DFT results

formula	space group	case	theory	result
Al<sub>2</sub>ZnO<sub>4</sub> spinel	-	Be dopant on a Zn site (Be<sub>Zn</sub>), 1 out of 8	SevenNet-l3i5 (machine-learned potential)	energy of substitution -1.78 eV
tetragonal HfAu	P4/nmm, no. 129	-	r²SCAN	DOS near E<sub>F</sub> (about ±0.2 eV) 0.459 states/eV per atom; avg. Fermi velocity v<sub>F</sub> 5.283 10⁵ m/s
monoclinic CuY<sub>6</sub>Se<sub>3</sub>S<sub>2</sub>	C2/m, no. 12	(010)-oriented surface, slab thickness = 11.9 Å	GGA-PBEsol	DOS near E<sub>F</sub> (about ±0.2 eV) 0.450 states/eV per atom
orthorhombic AuKSe	Cmcm, no. 63	Mg dopant on an Au site (Mg<sub>Au</sub>), 1 out of 8	r²SCAN	⟨d⟩ from the doped site to its 2 NNs 2.562 Å; relative change in volume per atom -0.338 %